First-principles data

- surface reaction SiN(ads) → N(ads) + Si(ads) on Ru(101̄5): optB88-vdW//rev-vdW-DF2 (remark: not checked against measurements) ΔrE for separately adsorbed species -0.65 eV
- the reaction MoO2F2* + H* → MoO2F* + HF* on Mo(110): r2SCAN+rVV10//rev-vdW-DF2 (remark: this method puts whole depositions too far uphill) ΔrE for separately adsorbed species 1.52 eV